Crystal, Case, Theory, Remark, Result
hydrolytic ring opening of the silicon nitride model cluster Si(OH)₂NH(SiH₂NH)₃ at the Si–N bond of Si(OH)₂-NH with H₃PO₄ assistance in aqueous solution, "3 added explicit waters, c(etchant) = 1 mol/L, along the associative path", ωB97M-V/SMD//B3LYP-D4, this method missed its lab check; the change with temperature is unreliable; ωB97M-V's Si-N barriers are far below those from measured etch rates, "Gibbs energy barrier at 80 °C (largest rise from the reactants or any minimum reached first) 70.2 kJ/mol; log10 of the Eyring rate per bond in s⁻¹ (80 °C, 1 mol/L of etchant) 2.5; Gibbs energy barrier at 160 °C (largest rise from the reactants or any minimum reached first) 89.2 kJ/mol; log10 of the Eyring rate per bond in s⁻¹ (160 °C, 1 mol/L of etchant) 2.2"
"amorphous mixed oxide of indium, gallium and zinc in the atomic proportions 1:1:4", "Zn atom (bonded to 4 O at 1.94 to 2.12 Å), quenched structure 3, no defects", r²SCAN, such values missed their lab check; a learned potential made the glass, quadrupole coupling C_Q of ⁶⁷Zn -18.0 MHz; field-gradient asymmetry η 0.69
amorphous Ga-Zn oxide (Ga:Zn = 1:2), "Zn atom (neighbours O at 1.94, 1.94, 1.99 and 2.14 Å; nearest metal Ga at 2.80 Å; 3.04 Å from the defect) at an O vacancy holding one H (charge 0; as H on metal; the missing O was bonded to 1 Ga and 2 Zn; nearest metals Ga at 1.8 Å, Zn at 1.9 Å, Zn at 2.1 Å, Zn at 3.0 Å and Ga at 3.4 Å)", r²SCAN, a learned potential made the glass; this form is never the stable one in HSE06, net s spin on the atom (in its PAW sphere) 0.002 electrons; net p spin on the atom (in its PAW sphere) 0.003 electrons; net d spin on the atom (in its PAW sphere) 0.002 electrons
NH3 adsorbed on Si-terminated MnP-type RhSi(011) (axes b < a < c), -, detailed balance with unit sticking on rev-vdW-DF2, this method missed its lab check on binding energies, log10 of the desorption rate constant in s⁻¹ (200 °C) 4.2; log10 of the desorption rate constant in s⁻¹ (300 °C) 6.1; log10 of the desorption rate constant in s⁻¹ (400 °C) 7.4
monoclinic β-Ga₂O₃ (C2/m) with 4.17% of the Ga atoms replaced by Ce (1.6×10²¹ cm⁻³), "periodically repeated neutral dopants, site with 6 O neighbors and point symmetry m, r2SCAN lattice constants of the pristine host, no SOC", LAK on r2SCAN geometries, "the same calculation in HSE06 missed its lab check; dopant states pin the Fermi level, so the carrier count is an estimate", computed change in the band gap on doping (between the host-like band edges) 0.189 eV
"InP:O (F-43m, N_O = 7.3×10²⁰ cm⁻³, 3.7% of P sites)", "periodic dopant array, charge state q = 0, cell fixed to the undoped r2SCAN+rVV10 lattice, no SOC", r²SCAN, not checked against measurements; its carriers are neither clearly free nor bound, shift of the valence band edge on doping (aligned at the host's cores) -0.057 eV; spectral weight kept by the valence band edge 93 %; share of the valence band edge on O 0.8 %
solid Gd(iPr-guan)3, "molecular crystal, space group P-1, 2 formula units per primitive cell", r2SCAN-D4//rev-vdW-DF2, "the same calculation in rev-vdW-DF2 missed its lab check on differences between like compounds; melting and decomposition are ignored; this method overstates metal-organics' vapor pressures, on average over tenfold", log10 of the vapor pressure in Pa (25 °C) -3.9; log10 of the vapor pressure in Pa (150 °C) 2.7; log10 of the vapor pressure in Pa (200 °C) 4.4; log10 of the vapor pressure in Pa (250 °C) 5.7; sublimation temperature at a vapor pressure of 1 Torr 408 K
a-InGaZnO₄ with OH coverage of 6.9 nm⁻², "N atom (in C6H18HfN3; bonded to 2 C and Hf; one of 2 alike) of the adsorbed product of the step O-H* + Hf(NMe2)4 → O-Hf(NMe2)3* + HNMe2, surface concentration Γ = 0.86 nm⁻²", PBEsol ΔSCF on r2SCAN+rVV10 geometries, "its lab check passed, but had no case like this; one small patch, and a learned potential made the glass; the surface is metastable, as it has a lower form; the product may have lower forms", "core-level N 1s binding energy (from the vacuum level of the adsorbate-free surface, calibrated to one measured line) 402.52 eV"
gaseous RuCpH(CO)⁻, "doublet, anion of: carbonyl(cyclopentadienyl)hydridoruthenium", ωB97X-D3(BJ), -, Hirshfeld spin population on the lone H on the central Ru 0.02; Hirshfeld spin population on the carbonyl ligand 0.08
"amorphous mixed oxide of indium, gallium and zinc in the atomic proportions 3:2:1", "O atom (bonded to 1 In and 2 Ga; 3.34 Å from the defect) at an O vacancy holding one H (charge -1; as H on metal; the missing O was bonded to 2 In and 2 Ga; nearest metals Ga at 2.0 Å, In at 2.1 Å, In at 2.2 Å, Ga at 2.2 Å and In at 3.5 Å)", HSE06 on r2SCAN geometries, "such values missed their lab check; a learned potential made the glass; metals trap two of the electrons, and in HSE06 such forms are almost never as stable as charge +1", quadrupole coupling C_Q of ¹⁷O 3.50 MHz
"methylated amorphous SiO₂ as a model for SiOCH, with 2.8 Si–CH₃ nm⁻² and 1.4 OH nm⁻²", "CF3C2H4SH adsorbed, surface cell area 1.45 nm², p = 10 Pa", transition-state theory on HSE06-D3(BJ)//r2SCAN+rVV10, not checked against measurements; one patch of a glass that a learned potential made; the slab may have a lower form, "log10 of the equilibrium fractional coverage by the intact molecule, ignoring reactions (250 °C) -7.0"
"electron-induced cleavage of a free WF(NH₂) molecule into neutral WF, the NH₂⁺ fragment ion and 2 outgoing electrons", -, CCSD(T)//ωB97X-D3(BJ), not checked against measurements; a ground state's spin is unsure, thermochemical threshold energy at 0 K 15.57 eV
β-ZrF4(100), "top Zr atom (originally bonded to 6 F) carrying 4 acac (the surface has 4 F fewer), 1.54 nm² cell", r2SCAN+rVV10, a state may be metastable; crowded by its periodic images, Bader charge of the Zr atom 2.77 e; total Bader charge of the ligands -2.37 e; outward displacement of the Zr atom 1.75 Å; length of the Zr atom's shortest bond to the surface 2.16 Å; number of the Zr atom's remaining bonds to the surface 2
P substituting for Mo at the (211) twin boundary in C11b MoSi2, one solute atom per 0.85 nm², RPBE, not checked against measurements; the solute relaxes over 1 Å off that site, segregation energy from a substitutional site in bulk MoSi2 (negative if bound) (most stable site) -2.21 eV
"amorphous mixed oxide of indium, gallium and zinc in the atomic proportions 2:1:1", "O atom (bonded to 2 In and 1 Ga; 3.17 Å from the defect) at an O vacancy (charge +2; the missing O was bonded to 2 In and 2 Zn; nearest metals Zn at 1.8 Å, Zn at 2.1 Å, In at 2.3 Å, In at 2.7 Å and Ga at 3.3 Å)", r²SCAN, "not checked against measurements; a learned potential made the glass; includes a lasting rearrangement of the glass; without the cell's charged background, about 0.2 eV higher per unit of positive charge; with the core hole its sign may differ", initial-state O 1s binding-energy shift (relative to its element's mean in the defect-free film) -0.09 eV; initial-state O 1s binding-energy shift (relative to the same atom without the defect) 0.16 eV
perovskite-phase BaZrO₃, "film orientation: (110), biaxial strain: 0%, SG: C2/c", HSE06 on r2SCAN+rVV10 geometries, not checked against measurements; its symmetry isn't settled, computed band gap 4.75 eV